DFT results

| crystal | space group | case | theory | result |
|---|---|---|---|---|
| orthorhombic BaSrAu2 | Amm2 | - | r2SCAN meta-GGA | DOS at the Fermi level 0.65 per eV per atom |
| rhombohedral Ba2ZnSbO6 | R-3m | - | r2SCAN meta-GGA | electron density-of-states effective mass 8.7 m0; 300 K effective density of conduction-band states NC 6.5e+20 cm⁻³; spacing of the two lowest conduction bands in the spin channel of the CBM 0.01 eV; mh* 3.5 m0; density-of-states mass md* for holes 6.3 m0; effective density of states in the valence band at 300 K 4e+20 cm⁻³ |
| C4H8Cl2N8Zn | P-1 | - | r²SCAN+rVV10 | energy above the convex hull 101 meV per atom; cohesive energy Ec 4.33 eV/atom; ρ 1.90 g/cm^3 |
| Rb2NaVOF5 | I4mm | - | r²SCAN+U | Bader partial charge averaged over Rb sites 0.90 e; Bader partial charge averaged over Na sites 0.90 e; Bader partial charge averaged over V sites 2.27 e; Bader partial charge averaged over O sites -0.99 e; Bader partial charge averaged over F sites -0.80 e |
| monoclinic SnSbAs2 | Cm | - | r²SCAN+rVV10 | imaginary part of the dielectric constant due to interband transitions at 0.5 eV 68; imaginary part of the dielectric constant due to interband transitions at 0.75 eV 19; imaginary part of the dielectric constant due to interband transitions at 1 eV 9.1; imaginary part of the dielectric constant due to interband transitions at 1.25 eV 16; imaginary part of the dielectric constant due to interband transitions at 1.5 eV 40; imaginary part of the dielectric constant due to interband transitions at 2 eV 34 |
| GeOF2 | P21 | - | r²SCAN+rVV10 | Bader volume averaged over Ge sites 7.4 Å³; Bader volume averaged over O sites 15.7 Å³; Bader volume averaged over F sites 15.2 Å³ |
| Tl4SiS4 | Cc | - | r²SCAN+rVV10 | number of electrons in occupied 6s states per Tl atom 1.8; centre of gravity of the occupied Tl 6s states with respect to the top of the valence band -4.16 eV; number of electrons in occupied 6p states per Tl atom 1.0; number of electrons in occupied 3p states per Si atom 2.2; number of electrons in occupied 3p states per S atom 4.6; centre of gravity of the occupied S 3p states with respect to the top of the valence band -2.20 eV |
| cubic Na14Ba14CaN6 | Fm-3m | - | r2SCAN meta-GGA | shortest Ba–N bond length 2.48 angstrom; shortest Ca–N bond length 2.57 angstrom; shortest Na–Na distance 3.67 angstrom |
| La2MnPd3P4 | P-4m2 | - | r2SCAN meta-GGA | DOS at the Fermi level 0.32 per eV per atom |
| rhombohedral Sc4Au3In | R-3m | - | r2SCAN meta-GGA | incompressibility 103 GPa |
| Fe2Ni6Cu | C2/m | - | r2SCAN meta-GGA | volume 10.9 Å^3/atom |
| orthorhombic La2Co2GaC | Immm | - | r2SCAN meta-GGA | incompressibility 89 GPa |
| triclinic NiCo2Mn3(PO4)6 | P1 | - | r²SCAN+U | elastic stiffness constant C45 -1.4 GPa; elastic stiffness constant C46 -2.2 GPa; elastic stiffness constant C56 0.0 GPa |
| WCr | Pm-3m | - | r2SCAN meta-GGA | DOS at the Fermi level 0.47 per eV per atom |
| tetragonal ZnGa8Al2 | P4/mmm | - | r2SCAN meta-GGA | formation energy from the elements 0.15 eV/atom |
| tetragonal Rb2PtNpO6 | I4/mmm | - | r2SCAN meta-GGA | Fermi-level DOS including spin-orbit effects 0.29 per eV per atom |
| orthorhombic MgNiSn2 | Cmmm | - | r2SCAN meta-GGA | Ni 3d contribution to N(EF) in states per eV per Ni atom 0.27; Sn 5s contribution to N(EF) in states per eV per Sn atom 0.061; Sn 5p contribution to N(EF) in states per eV per Sn atom 0.27 |
| monoclinic MgCrPaO6 | C2 | - | r2SCAN meta-GGA | energy above the convex hull 150 meV per atom; cohesive energy Ec 5.99 eV/atom; ρ 6.33 g/cm^3; ΔHf (incl. SOC) -2.825 eV/atom |
| triclinic C2H7CmO8S | P-1 | - | r²SCAN+rVV10 | shortest H–O bond length 0.98 angstrom; shortest H–C bond length 1.08 angstrom; shortest C–O bond length 1.27 angstrom; shortest O–S bond length 1.48 angstrom; dNN(Cm–O) 2.40 angstrom |
| V2O2F3 | Cc | - | r²SCAN+U | calculated electronic band gap 0.93 eV |
| Ca7Sn6 | Pnma | 119Sn Mössbauer spectrum | r2SCAN meta-GGA | average isomer shift relative to CaSnO3 or SnO2 1.98 mm/s |
| orthorhombic CaYAuTe3 | Cmcm | - | r²SCAN+rVV10 | number of electrons in occupied 4d states per Y atom 2.0; number of electrons in occupied 5d states per Au atom 9.8; centre of gravity of the occupied Au 5d states with respect to the top of the valence band -4.51 eV; number of electrons in occupied 5s states per Te atom 1.8; centre of gravity of the occupied Te 5s states with respect to the top of the valence band -11.42 eV; number of electrons in occupied 5p states per Te atom 4.8 |
| monoclinic Ag2AuAl | C2/m | - | r2SCAN meta-GGA | calculated band gap with SOC 0.00 eV |
| LaP6N12H4 | Aem2 | - | r2SCAN meta-GGA | number of electrons in occupied 5d states per La atom 1.5; centre of gravity of the occupied La 5d states with respect to the top of the valence band -3.88 eV; number of electrons in occupied 4f states per La atom 0.2; centre of gravity of the occupied La 4f states with respect to the top of the valence band -2.94 eV; number of electrons in occupied 3p states per P atom 1.1; centre of gravity of the occupied P 3p states with respect to the top of the valence band -10.17 eV |
| SrB2S4 | I4/m | - | r2SCAN meta-GGA | effective mass of holes in the a–b plane 1.2 m0; hole mass parallel to the c-axis 1.0 m0 |
| C6H10Cl2CuN14 | P21/c | - | r²SCAN+rVV10 shifted to the HSE06 gap | refractive index extrapolated to infinite wavelength 1.74; high-frequency dielectric constant 3.04; optical constant n at 589 nm 1.78; static electronic birefringence 0.255; birefringence (λ = 589 nm) 0.260; Vd 23 |
| trigonal BaRhAsO6 | P312 | - | r2SCAN meta-GGA | electron density-of-states effective mass 6.2 m0; 300 K effective density of conduction-band states NC 3.9e+20 cm⁻³; spacing of the two lowest conduction bands in the spin channel of the CBM 0.08 eV; mh* 5.9 m0; density-of-states mass md* for holes 5.2 m0; effective density of states in the valence band at 300 K 2.9e+20 cm⁻³ |
| monoclinic Ba2PtCu | P21/m | - | r2SCAN meta-GGA | wavelength of the dip in reflectivity 470 nm; reflectance at the dip 38 % |
| Ce8Gd2O19 | P-4m2 | - | r2SCAN meta-GGA | calculated minimum direct band gap 2.13 eV |
| triclinic C12H22B12Cl12N4 | P-1 | - | r²SCAN+rVV10 | mh* at 23° from [11−1] 4.7 m0; mh* at 8° from [011] 7.4 m0; mh* at 19° from [101] 10 m0 |
| Zr6Sb2P | P-62m | - | r2SCAN meta-GGA | energy width ΔE of the hyperbolic window 0.00 eV; average interband ε₂ between 800 and 2500 nm 34 |
| MnFe14Co | Cmmm | - | r2SCAN meta-GGA | calculated electronic band gap 0.00 eV |